Simulation summary

crystal & system & method & remark & Ta–H bond length [Å] & Ta-Ta bond length (min) [Å] & length of the longest tantalum–tantalum bond [Å] & length of the Ta-C bond to the adsorbed species [Å] & length of the Ta-Ga bond to the adsorbed species [Å] \\
\hline
bare Ta(110) & surface Ta atom (bonded to H and 10 Ta, and to C and Ga of the adsorbate; 0.1 Å above the adsorbate-free surface's top heavy atom) beside reacted GaEt3 (split into C2H5Ga (on Ta), C2H5 (on Ta), C2H4 (on Ta) and H (on Ta)), coverage 0.81 per nm² & r2SCAN+rVV10 & other products may be lower & 1.97 & 2.82 & 3.38 & 2.19 & 2.72 \\